crystal  symmetry  case  method  remark  energy of formation [eV]
TiNbO4  Pmma, No. 51  neutral Nb-site vacancy, vs. pure elements, 24 atoms/cell  DFT-PBEsol  -  4.60
InGa5AlSb7  Cm, No. 8  neutral Sb-site vacancy (site 4 of 7), vs. pure elements, 28 atoms/cell  optB88-vdW  doubtful: it includes the strain energy of another functional's geometry  1.78
Fe5Co4Ni  P4/m, No. 83  neutral Ni-on-Co antisite, vs. pure elements, 30 atoms/cell  DFT-PBEsol  -  0.28
SrPt3Si2  P63/mmc, No. 194  neutral Sr-site vacancy, vs. pure elements, 36 atoms/cell  r2SCAN+rVV10  doubtful: it includes the strain energy of another functional's geometry  4.39
YAuBi2  C2/m, No. 12  neutral Y-site vacancy, vs. pure elements, 32 atoms/cell  DFT-PBEsol  -  2.57
SrSnF6  P312, No. 149  neutral F-site vacancy, vs. pure elements, 24 atoms/cell  DFT-HSE06  doubtful: it includes the strain energy of another functional's geometry  4.96
Zr2PdCu3In2  P-4m2  neutral Pd vacancy, 32-atom cell, from the pure elements  DFT-HSE06  doubtful: it includes the strain energy of another functional's geometry  2.00
CuCr5Se8  I-4m2, No. 119  neutral Cr-site vacancy (6-fold site), vs. pure elements, 28 atoms/cell  r2SCAN+rVV10  doubtful: it includes the strain energy of another functional's geometry  3.56
Ta2NbIr  P42/mmc  neutral Ta-on-Ir antisite, 32-atom cell, from the pure elements  PET-OMat-S (machine-learned potential)  -  1.94
Au4Ag  I4/mmm, No. 139  neutral native Ag interstitial, supercell of 25 atoms, under silver-rich conditions  DFT-HSE06  doubtful: it includes the strain energy of another functional's geometry  3.76
Mg6CuGa2  P-62m, No. 189  neutral Ga-on-Mg antisite (13-fold site), vs. pure elements, 27 atoms/cell  DFT-HSE06  doubtful: it includes the strain energy of another functional's geometry  0.29
Y8NSe3S3  R-3m, No. 166  neutral native Y interstitial, vs. pure elements, 30 atoms/cell  PET-OMat-S (machine-learned potential)  -  2.81
ordered InSe0.875S0.125  P3m1, No. 156  neutral S-on-Se antisite (site 7 of 7), vs. pure elements, 48 atoms/cell  HSE06+D3(BJ)  doubtful: it includes the strain energy of another functional's geometry  -0.17
B5P2As2Sb  R3m, No. 160  neutral H at an interstitial site, vs. pure elements, 30 atoms/cell  PET-OMat-S+D3(BJ) (machine-learned potential)  -  1.50
Ti2CuAl3  P3m1  neutral Al-on-Ti antisite (next to 3 Al, 3 Cu and 6 Ti), 24-atom cell, from the pure elements  OFR2  doubtful: it includes the strain energy of another functional's geometry  -0.40
Ga2Al4AsSb5  C2, No. 5  neutral Al-site vacancy (next to 4 Sb), vs. pure elements, 36 atoms/cell  MACE-MPA-0 (machine-learned potential)  -  1.47